Calculated properties

When PbGeAs2 in I-42d (on the lattice of CdGeAs2) is calculated with HISS, the theoretical electronic band gap is 0.00 eV.